First-principles data

At the r²SCAN+rVV10, calibrated level, tetragonal Sn3AgRb (I4mm) (element: Sn) shows a δIS(¹¹⁹Sn) of 2.38 mm/s.